DFT results

rev-vdW-DF2 gives the band of the Si-O stretch of O bonded to Hf and Si (mixed with the symmetric N-C stretch of CH3 bonded to N; the lower in wavenumber of 2 such; one mode per cell) at the reacting site after the step Hf-O-H* + SiH(NMe2)3 → Hf-O-SiH(NMe2)2* + HNMe2 (earlier: HfCl4 binds at O-H and loses Cl as HCl, then H2O replaces the grafted group's Cl with OH, releasing HCl (three times)) on hydroxylated (101) face of α-cristobalite SiO₂ with 4.9 OH nm⁻² present as single silanols (1.6 nm² surface cell) (remark: the product may have lower forms) a mean length of the stretching bonds of 1.636 Å.